Calculated properties

HfZr₂TiS₈ (Pm), isolated sheet, 2 ML
functional: HSE06+D3
ionization potential (IP): 6.84 eV

Ca3LaZn8 (P3)
functional: PBEsol
mean density of states in a window of roughly ±0.4 eV centred on EF: 0.507 states/eV per atom

In8SeS7 (R3m)
functional: MACE-MPA-0+D3(BJ) (machine-learned potential)
V/N: 27.5 A^3/atom

TaSi2C3 (I-4m2), neutral H interstitial, 30-atom cell, from the pure elements
functional: MS-PBEl
remark: doubtful: it includes the strain energy of another functional's geometry
defect formation energy: 0.45 eV

Ta (Im-3m)
functional: r²SCAN+rVV10
mean density of states in a window of roughly ±0.4 eV centred on EF: 1.244 states/eV per atom

alpha-NbPd₃
functional: PBEsol
mean density of states in a window of roughly ±0.4 eV centred on EF: 0.501 states/eV per atom

V8Mo3 (C2/m), (100) surface, 10.7 Å film
functional: r2SCAN
work function Φ: 3.63 eV

In₂Ga₄P₃As₃ (P1), Sn incorporated on the In sublattice (Sn_{In}) (next to 2 As and 2 P), substitution level 1/4
functional: mTASK
calculated largest spacing between adjacent energy levels near the Fermi level: 1.242 eV
calculated energy separation between the highest filled and lowest empty states: 0.000 eV

PtBiSb (P213), (001) surface, 6.6 Å film
functional: HSE06
calculated bandgap: 0.21 eV

TiRh₅Ga₄ (P4/mmm)
functional: OFR2
remark: doubtful: it includes the strain energy of another functional's geometry
formation energy per atom: -0.70 eV/atom

Au5Ag2 (C2/c), (001) surface, 11.2 Å film
functional: HSE06
mean density of states in a window of roughly ±0.2 eV centred on EF: 0.234 states/eV per atom

CoPtCu (P4mm), (110)-oriented surface, 7.6 Å thick film
functional: HSE06
mean density of states in a window of roughly ±0.2 eV centred on EF: 0.324 states/eV per atom
spin polarization near EF: 4.79 %
maximum local spin moment: 2.402 μB

NbSiSe (P4/nmm)
functional: rVV10
mean density of states in a window of roughly ±0.4 eV centred on EF: 0.450 states/eV per atom

ordered Ga₀.₆Al₀.₄P (C2), (100)-oriented surface, 12.9 Å thick film
functional: PBEsol
ionization potential (IP): 4.97 eV

HCdOF (Pmn21), (100) surface, 12.1 Å film
functional: HSE06
calculated Eg^dir: 3.877 eV

NaCoF₃ (Pnma), (100)-oriented surface, 5.6 Å thick film
functional: PET-OMat-S (machine-learned potential)
remark: not the ground state
γ_surf: 0.49 J m⁻²

La₂Au₄AgGe₃ (P-4m2), neutral Ge on the Au site (Ge_{Au}) (site 2 of 3), 30-atom supercell, elemental reference states
functional: r²SCAN-L
remark: doubtful: it includes the strain energy of another functional's geometry
defect formation energy: 0.84 eV

Cu₂ZnSnSe₃Te (Cm), P incorporated on the Te sublattice (P_{Te}), substitution level 1/4
functional: rev-vdW-DF2
mean density of states in a window of roughly ±0.4 eV centred on EF: 0.281 states/eV per atom

GaAlSb2 (Pmn21), (100) surface, 4.3 Å film
functional: HSE06
calculated bandgap: 2.04 eV

V₂CS (R-3m), (11-20)-oriented surface, 7.6 Å thick film
functional: LDA
mean density of states in a window of roughly ±0.2 eV centred on EF: 0.912 states/eV per atom

Nb2MoVS8 (Pmm2), neutral Mo-on-Nb antisite (site 1 of 2), 24-atom cell, from the pure elements
functional: r2SCAN
remark: doubtful: it includes the strain energy of another functional's geometry
defect formation energy: 0.60 eV

LaPtSbO₆ (P312), (11-20)-oriented surface, 10.5 Å thick film
functional: r2SCAN
ionization potential (IP): 6.15 eV

MnPt₆Ni₅ (P2/m)
functional: MACE-MPA-0 (machine-learned potential)
lowest zone-center optical phonon frequency (negative if imaginary): 61.77 1/cm

CdZn3Se2Te2 (P3m1), Sb substituting for Te (next to 3 Cd and 1 Zn), 25% Sb
functional: LDA
calculated energy separation between the highest filled and lowest empty states: 0.000 eV